First-principles data

Formula, Space group, Method, Result
CaYGa, No. 194, r2SCAN, ρλ along the worst axis 129 ×10⁻¹⁶ Ω m²
Ti5Pt6Cu, No. 71, r2SCAN, ρλ along the worst axis 29.4 ×10⁻¹⁶ Ω m²
Rh4Zn, No. 87, r2SCAN, ρλ along the worst axis 14.2 ×10⁻¹⁶ Ω m²
BaAu2Ga3, C2/m, r2SCAN, ρλ along the worst axis 41.8 ×10⁻¹⁶ Ω m²
RuRh5B4, No. 12, r2SCAN, ρλ along the worst axis 15.4 ×10⁻¹⁶ Ω m²
Ba2Ca4Rh, No. 139, r2SCAN, ρλ along the worst axis 64.5 ×10⁻¹⁶ Ω m²; current spin polarisation P -66 %
CaMg2Ni9, No. 166, r2SCAN, ρλ along the worst axis 15.1 ×10⁻¹⁶ Ω m²; current spin polarisation P 29 %
Zr2CoPdZn, P21/m, r2SCAN, ρλ along the worst axis 39.6 ×10⁻¹⁶ Ω m²